DFT results

When the CH3CH2CH2CH adsorbate on the Si termination of HfSi(210) (axis convention b < c < a) is calculated with rev-vdW-DF2, the net adsorbate charge (Bader partitioning of the electron density) is -1.18 e, the work function shift on adsorption at 1 adsorbate per 1.07 nm² is -0.48 eV and the highest adsorbate normal-mode frequency (harmonic approximation) is 3013 cm-1.
When the initial uptake of (1-ethyl-1,4-cyclohexadiene)(ethylbenzene)ruthenium after the inhibitor butanethiol (100 Pa; a full layer wherever it stays) on bare (100) face of TiN vs. amorphous SiO2 with 4.1 OH per nm² (precursor pressure of 10 Pa) is calculated with transition-state theory on optB88-vdW//r2SCAN+rVV10 (no better than guessing on published processes) (remark: r2SCAN+rVV10 missed its lab check on sticking probabilities; first steps on ideal surfaces, not a film's selectivity; one patch of a glass that a learned potential made; the reference surface relaxed to a lower form; the slab has a lower form; this approach missed its lab check on selectivity; uptake on SiO2 is rough; uptake on TiN(100) may be too low), the log₁₀(r(TiN(100))/r(SiO2)), T = 150 °C is -75.5.
We ran PBE0-D3(BJ) on r2SCAN+rVV10 geometries on the reaction Si-H + NH3 → Si-NH2 + H2 of one molecule with one Si-H bond in hydrogenated amorphous silicon carbonitride (SiCN:H) with 21% H (modelled as Si46N32C26H28) (at one 1.49 Å bond picked for a low transition state, with the attacked Si bonded to 1 H and 3 N, and the leaving H to 1 Si) (remark: the glass is a bond-switching model; this glass's gap and easiest reactions may be those of defects; the highest of 2 saddles) and found that its theoretical zone-centre energy gap of the cell at the reaction's saddle point is 3.12 eV.
We ran optB88-vdW//rev-vdW-DF2 on the decomposition of surface-bound C2H2 to surface-bound CHC and hydrogen adatom on Pt(111) (remark: the same calculation in rev-vdW-DF2 missed its lab check) and found that its energy barrier for the surface reaction from the adsorbed initial state is 1.39 eV and its energy of the activated complex relative to the reactant in the gas phase is -1.15 eV.
We ran LAK on r2SCAN geometries on a Zn atom (bonded to 4 O; 2.65 Å from the defect) at interstitial H (charge -1; as a hydroxyl; nearest metals Ga at 2.4 Å, Zn at 2.5 Å, Ga at 2.6 Å, Zn at 2.6 Å and Zn at 3.0 Å) in amorphous InGaZnO4 with a low mass density of 5.24 g cm⁻³ (remark: such values missed their lab check; a learned potential made the glass; metals trap two of the electrons, and in HSE06 such forms are almost never as stable as charge +1; includes a lasting rearrangement of the glass) and found that its zinc-67 quadrupolar coupling C_Q is -24.0 MHz.
When Hf(NMe2)4 adsorbed on bare β-Si3N4(0001) (coverage 0.67 per nm², intact) is calculated with r2SCAN+rVV10 (remark: not checked against measurements; partly dissociated, with a bond stretched by over 18%; the surface is metastable, as it has a lower form), the adsorption energy E_ads (negative = exothermic) is -8.63 eV.
When Mo(110) with adsorbed AlHCl2 is calculated with r2SCAN+rVV10//rev-vdW-DF2 (remark: the same calculation in rev-vdW-DF2 missed its lab check on binding energies; some starts fell apart, so it may be short-lived), the G_ads (harmonic), 10 Pa, 200 °C is -1.66 eV, the G_ads (harmonic), 10 Pa, 300 °C is -1.41 eV and the G_ads (harmonic), 10 Pa, 400 °C is -1.16 eV.
We ran r2SCAN+rVV10 on the reaction Si-N + HBr → Si-Br + H-N of one molecule with one Si-N bond in amorphous Si2N2O (at one 1.75 Å bond picked as typical, with the attacked Si bonded to 2 O and 2 N, and the leaving N to 3 Si at angles of 131° and 132° to the bond, with the molecule beside it, before it reacts) (remark: a learned potential made the glass) and found that its Si–N distance for the scissile bond (attacked to departing atom) is 1.76 Å, its Si–Br_mol distance at the attacked Si is 3.32 Å, its distance between the Br of the molecule and the transferred H is 1.43 Å and its d(N_leaving–H_transferred) is 2.63 Å.
We ran transition-state theory on HSE06-D3(BJ)//r2SCAN+rVV10 on the reaction O-AlMe(OiPr)* + H2O → O-Al(OH)(OiPr)* + CH4 (co-reactant's ligand exchange; following O-H* + AlMe2(OiPr) → O-AlMe(OiPr)* + CH4; the grafted Al is bonded to one O and one OH of the surface) on low-cristobalite SiO2(101) with 4.9 single silanol groups per square nanometre (slab model with a 1.63 nm² lateral cell) (remark: r2SCAN+rVV10 missed its lab check on barriers; a lower path may exist) and found that its log10[k(300 °C)/s⁻¹], starting from the adsorbed state is 2.5 and its log10[k(400 °C)/s⁻¹], starting from the adsorbed state is 4.1.
When the gas-phase reaction MnEt(CO)5 → Mn(CO)5 + Et is calculated with a collision-limit estimate on ωB97M(2)//PBE0-D3(BJ) (remark: not checked against measurements), the upper bound on log10(k∞/s⁻¹) at 200 °C is -2.1, the upper bound on log10(k∞/s⁻¹) at 300 °C is 1.7 and the upper bound on log10(k∞/s⁻¹) at 400 °C is 4.4.
When the reaction [C6H6N]* + HfCl4 → Cl* + [C6H6N]HfCl3 at a full inhibitor layer of aniline (bound by aniline + OH* → C6H6N* + H2O; 2.7 per nm²), less one molecule per cell, on amorphous TiO2 with 4.1 OH per 100 Å² of surface (1.46 nm² of surface per supercell) is calculated with r2SCAN+rVV10 (remark: not checked against measurements; in the adsorbed product the ligand only bridges to the surface; one patch of a glass that a learned potential made), the ΔE, separated reactants → adsorbed products is -1.34 eV.
We ran HISS + transition-state theory with a kT/h prefactor on ordinary Ga–O bond in the vicinity of the interface of amorphous HfO2 on amorphous InGa3Zn2O8 (2.2 Å into the amorphous InGa3Zn2O8 from interface 1, total charge 0, reaction: Ga-O + NH3 → Ga-NH2 + H-O) (remark: one path at one site in one model; an end point may not be fully relaxed; more than one step, with one saddle converged; not checked against measurements) and found that its base-10 logarithm of the zero-point-corrected forward rate in s⁻¹ at 125 °C is -2.1 and its base-10 logarithm of the zero-point-corrected forward rate in s⁻¹ at 400 °C is 4.3.
When a Cr-on-In substitution (Cr_{In}) in zinc-blende indium(III) antimonide is calculated with DD-RSH-CAM (remark: this method missed its lab check), the most positive thermodynamically stable charge state is 0.00 e and the lowest stable charge state q is -1 e.
We ran r2SCAN+rVV10//rev-vdW-DF2 on dissociation of adsorbed Ru(cyclo[CH2CHCHCHCHCH])(CO)3 into Ru(CO)3* and cyclo[CH2CHCHCHCHCH]* on Ru(10-15) (remark: this method puts whole depositions too far uphill) and found that its reaction energy with each species adsorbed separately is -0.97 eV.
When P(CH3)3 adspecies on the Al termination of CuAl2(001) (theta phase) is calculated with detailed balance with unit sticking on optB88-vdW//rev-vdW-DF2 (remark: the same calculation in rev-vdW-DF2 missed its lab check on binding energies), the lg(k_des/s⁻¹) at T = 200 °C is 4.0, the lg(k_des/s⁻¹) at T = 300 °C is 6.0 and the lg(k_des/s⁻¹) at T = 400 °C is 7.5.
When the (0001) 1SSF(3,1) in silicon carbide (P63mc, hexagonal) (4H polytype, Zhdanov notation read towards the Si face) is calculated with r2SCAN with an RPA correction, the fault energy per unit area is 12.4 mJ/m².